DFT results

CuSe (Pmmn, No. 59) (on the lattice of CuTe) was studied in r²SCAN+rVV10, where its average DOS within approximately ±0.2 eV of the Fermi level equals 0.632 states/eV per atom and its avg. Fermi velocity vF equals 4.295 10⁵ m/s.